Compound, Symmetry, Functional, Remark, "E_mix (ref. InSe and GaSe, both I4/mcm) [meV per atom]"
InGa7Se8, P-42m, PBEsol, doubtful: the cell and its end members may not have kept one structure, 21.77